(2×2) phase of fcc-site O on Ir(111) at 1/4 ML coverage, surface Ir atom (bonded to 9 Ir, and to Cl of the adsorbate; 1.2 Å below the adsorbate-free surface's top heavy atom; one of 3 alike) beside reacted GeCl4 (split into ClGe (on Ir) and 3 × Cl (on Ir)), adsorption density 0.98 nm⁻² | RPBE ΔSCF on r2SCAN+rVV10 geometries (remark: its lab check passed, but had no case like this; other products may be lower) | core-level Ir 4f7/2 binding energy (from the Fermi level, calibrated to one measured line): 60.57 eV | core-level Ir 4f7/2 binding-energy shift (relative to the substrate's own line): -0.24 eV